Calculated properties

Q: What does LDA give for Sc4As2SeS in #10?
A: The D(E) averaged from about 0.4 eV below to about 0.4 eV above EF is 0.406 states/eV per atom.

Task: estimate the HSE06 result for Sc_Zr in hexagonal ZrP in #194 (25% Sc-doped).
Answer: D(E) averaged from about 0.4 eV below to about 0.4 eV above EF 0.283 states/eV per atom

Q: What does PBEsol give for U4ReOsAl6 in P-3m1?
A: The volume per atom is 17.6 Å³ per atom.

Task: estimate the PBEsol result for VWCo2Ge2 in #31.
Answer: formation energy -0.24 eV/atom

Task: estimate the MACE-MPA-0 (machine-learned potential) result for Mn4VPtC2 in Immm (remark: doubtful: it relaxed to a cell whose proportions differ from the given one's by over 8%).
Answer: bulk modulus B 203 GPa

Q: What does BLYP give for the (010) La5NS4 surface in #166 (7.9 Å thick) (remark: doubtful: it includes the strain energy of another functional's geometry)?
A: The specific surface energy is 0.83 J/m^2.

Task: estimate the r²SCAN result for Ca2Fe3RuSi2P2 in #5.
Answer: crystal density 5.151 g/cc, average nearest-neighbor distance 2.381 Å, unit-cell edge length a 5.568 Å, unit-cell parameter b 9.709 Å, c 5.568 Å and interaxial angle β in the conventional cell 90.33 degrees

Task: estimate the HSE06 result for Au_Mg in MgVO3 in #63 (1 of 6 replaced).
Answer: calculated largest energy gap near the Fermi level 2.578 eV, calculated energy separation between the highest filled and lowest empty states 2.578 eV, total magnetization of the cell 5 μB and largest atomic spin magnetic moment 0.791 μB